(100)-oriented CuAuSrGe2 surface (space group I-4m2, No. 119), 10.9 Å thick film / PBEsol+SOC (remark: doubtful) / density of electronic states g(E) within roughly 0.2 eV on either side of the Fermi level: 0.492 states/eV per atom
CaPdAs2 (space group Cmcm) / PBEsol / density of electronic states g(E) within roughly 0.2 eV on either side of the Fermi level: 0.337 states/eV per atom / polycrystalline shear modulus in the Voigt-Reuss-Hill approximation: 22.82 GPa / modulus of elasticity (Hill average): 62.63 GPa / Poisson's ratio (Voigt–Reuss–Hill average): 0.372 / polycrystalline longitudinal elastic wave velocity vl: 4.303 km/s / transverse wave speed cT in a polycrystalline solid: 1.940 km/s
RuLaGe3 (space group I4mm, No. 107) / r2SCAN / density of electronic states g(E) within roughly 0.2 eV on either side of the Fermi level: 0.376 states/eV per atom
Co3Si (space group Cmcm, No. 63) / r2SCAN / density of electronic states g(E) within roughly 0.2 eV on either side of the Fermi level: 0.470 states/eV per atom / spin polarization around the Fermi energy: -8.77 % / largest local spin magnetic moment μ_spin: 1.923 μ_B
In6Pd2Rh (space group P-3m1, No. 164) / OFR2 / density of electronic states g(E) within roughly 0.2 eV on either side of the Fermi level: 0.438 states/eV per atom
(110)-oriented InAgY4 surface (space group P4/mmm, No. 123), 7.5 Å thick film / HISS / density of electronic states g(E) within roughly 0.2 eV on either side of the Fermi level: 0.743 states/eV per atom
Ti2Nb3Ru5 (space group C2/m) / optB88-vdW / density of electronic states g(E) within roughly 0.2 eV on either side of the Fermi level: 0.716 states/eV per atom
PtIr2Fe, (100) thin film, ≈8 Å thick, Fe → Co substitution at the outermost Fe sites / PBEsol / density of electronic states g(E) within roughly 0.2 eV on either side of the Fermi level: 1.373 states/eV per atom / spin polarization around the Fermi energy: -24.41 % / largest local spin magnetic moment μ_spin: 2.816 μ_B
WLuBa2O6 (space group Fm-3m, No. 225) / PBEsol / density of electronic states g(E) within roughly 0.2 eV on either side of the Fermi level: 0.276 states/eV per atom / polycrystalline shear modulus in the Voigt-Reuss-Hill approximation: 86.42 GPa / modulus of elasticity (Hill average): 219.7 GPa / elastic constant C11: 321.6 GPa / elastic constant C12: 78.93 GPa / elastic constant C44: 68.67 GPa
AlAgCo2 (space group P-6m2, No. 187) / HISS / density of electronic states g(E) within roughly 0.2 eV on either side of the Fermi level: 0.279 states/eV per atom / spin polarization around the Fermi energy: -18.17 % / largest local spin magnetic moment μ_spin: 1.946 μ_B
SnPd2Sc (space group P6_3/mmc, No. 194) / r2SCAN / density of electronic states g(E) within roughly 0.2 eV on either side of the Fermi level: 0.466 states/eV per atom
ZnNiCoGe (space group F-43m, No. 216) / r²SCAN+rVV10 / density of electronic states g(E) within roughly 0.2 eV on either side of the Fermi level: 0.257 states/eV per atom / average Fermi velocity: 7.867 10⁵ m/s / spin polarization around the Fermi energy: 18.60 % / largest local spin magnetic moment μ_spin: 1.226 μ_B
GaNi2Zr, (110) thin film, ≈8 Å thick, Ga → Ge substitution at the outermost Ga sites / AM05 / density of electronic states g(E) within roughly 0.2 eV on either side of the Fermi level: 0.679 states/eV per atom
BaGa4 (space group I4/mmm), (100) surface, 13.6 Å film / r2SCAN (remark: doubtful) / density of electronic states g(E) within roughly 0.2 eV on either side of the Fermi level: 0.424 states/eV per atom
InAuCuBi (space group P3m1), (11-20) surface, 8.7 Å film / r2SCAN / density of electronic states g(E) within roughly 0.2 eV on either side of the Fermi level: 0.531 states/eV per atom
(101)-oriented YB2C2 surface (space group I4/mcm, No. 140), 12.7 Å thick film / optB86b-vdW / density of electronic states g(E) within roughly 0.2 eV on either side of the Fermi level: 0.161 states/eV per atom